Calculated properties

* an O vacancy with added 2 H near the interface of monoclinic HfO2(001) on amorphous SiO2, 5.9 Å into the monoclinic HfO2 from interface 1: TASK (remark: one site in one model; shallow levels aren't counted; the passivant doesn't stay bonded at the defect; its depth differs with its charge) stable charge with the Fermi level at the VBM of monoclinic HfO2 4 e, stable charge with the Fermi level at the CBM of monoclinic HfO2 -4 e